When WReS4 in P-6m2 (at 3 GPa) is calculated with optB88-vdW, the density of states N(E) averaged over approximately E_F ± 0.2 eV is 0.572 states/eV per atom and the maximum local spin moment is 0.000 Bohr magnetons.

When K2MgCrF6 in #139 (at 5 GPa) is calculated with DFT-PBEsol, the net magnetization is 0.40 μB/atom.